Computed values

Compound	Case	Method	Remark	Result
β-Si₃N₄(0001) terminated with 6.0 OH nm⁻² and 6.0 NH nm⁻²	ordered monolayer of the silanetriol C6H8O3Si (O-H* + R-Si(OH)3 → O-Si(OH)2R* + H2O, R = phenyl)	optB88-vdW on rev-vdW-DF2 geometries	this kind of calculation missed its lab check; the silanes aren't cross-linked	coverage Γ with the lowest energy per adsorbed molecule (2 or 4) 2.00 molecules/nm²
unfunctionalized Cu₂O(111)	ordered monolayer of the carboxylic acid C9H18O2 (R-COOH → RCOO* + H*, R = octyl, H* on a surface anion)	BEEF-vdW on rev-vdW-DF2 geometries	this kind of calculation missed its lab check; a non-stoichiometric surface may be more stable; at one density or more, not every molecule is bonded to the surface; at one density or more, protons moved, so the layer isn't quite the equation's product; at one density or more, includes a rearrangement of the surface	coverage Γ with the lowest energy per adsorbed molecule (3.23 or 4.84) 3.23 molecules/nm²
clean Cu(100)	ordered monolayer of the amine C8H19N (R-NH2 → RNH2*, R = octyl)	r²SCAN+rVV10 on rev-vdW-DF2 geometries	this kind of calculation missed its lab check; at one density or more, not every molecule is bonded to the surface	grafting density σ with minimum energy per molecule (σ = 3.94, 4.51 or 5.26) 3.94 molecules/nm²
α-quartz SiO2(0001) with 9.7 geminal silanols per nm²	ordered monolayer of the silanetriol C11H24O3Si (O-H* + R-Si(OH)3 → O-Si(OH)2R* + H2O, R = undec-10-enyl)	r²SCAN+rVV10 on rev-vdW-DF2 geometries	this kind of calculation missed its lab check; the silanes aren't cross-linked; at one density or more, includes a rearrangement of the surface	coverage Γ with the lowest energy per adsorbed molecule (3.25 or 4.87) 4.87 molecules/nm²
clean Rh(111)	ordered monolayer of the thiol C4H10S (R-SH → RS* + ½ H2, R = butyl)	rev-vdW-DF2	this kind of calculation missed its lab check	grafting density σ with minimum energy per molecule (σ = 4.02, 4.6 or 5.36) 4.02 molecules/nm²
clean Pt(111)	ordered monolayer of the thiol C6H6S (R-SH → RS* + ½ H2, R = phenyl)	r²SCAN+rVV10 on rev-vdW-DF2 geometries	this kind of calculation missed its lab check	grafting density σ with minimum energy per molecule (σ = 3.75, 4.28 or 5) 3.75 molecules/nm²
bare Ru(0001)	ordered monolayer of the thiol C11H24S (R-SH → RS* + ½ H2, R = undecyl)	BEEF-vdW on rev-vdW-DF2 geometries	this kind of calculation missed its lab check	grafting density σ with minimum energy per molecule (σ = 3.97, 4.54 or 5.29) 5.29 molecules/nm²
bare (1̄11)-oriented monoclinic HfO₂ surface	ordered monolayer of the carboxylic acid C19H38O2 (R-COOH → RCOO* + H*, R = octadecyl, H* on a surface anion)	rev-vdW-DF2	this kind of calculation missed its lab check	coverage Γ with the lowest energy per adsorbed molecule (2.29 or 4.58) 2.29 molecules/nm²
clean (0001) facet of α-phase Al₂O₃	ordered monolayer of the phosphonic acid C12H24F3O3P (R-PO(OH)2 → RPO3H* + H*, R = 12,12,12-trifluorododecyl, H* on a surface anion)	BEEF-vdW on rev-vdW-DF2 geometries	this kind of calculation missed its lab check; at one density or more, includes a rearrangement of the surface; at one density or more, protons moved, so the layer isn't quite the equation's product	grafting density σ with minimum energy per molecule (σ = 2.56, 3.41 or 3.83) 2.56 molecules/nm²
clean Ag(111)	ordered monolayer of the carboxylic acid C9H18O2 (R-COOH → RCOO* + ½ H2, R = octyl)	rev-vdW-DF2	this kind of calculation missed its lab check	grafting density σ with minimum energy per molecule (σ = 3.97, 4.63 or 5.56) 5.56 molecules/nm²
bare monoclinic ZrO2(-111)	ordered monolayer of the carboxylic acid C3H6O2 (R-COOH → RCOO* + H*, R = ethyl, H* on a surface anion)	optB88-vdW on rev-vdW-DF2 geometries	this kind of calculation missed its lab check	coverage Γ with the lowest energy per adsorbed molecule (2.25 or 4.51) 2.25 molecules/nm²
clean Co(0001)	ordered monolayer of the sulfonic acid C18H38O3S (R-SO3H → RSO3* + ½ H2, R = octadecyl)	optB88-vdW on rev-vdW-DF2 geometries	this kind of calculation missed its lab check	grafting density σ with minimum energy per molecule (σ = 3.17, 3.81 or 4.76) 4.76 molecules/nm²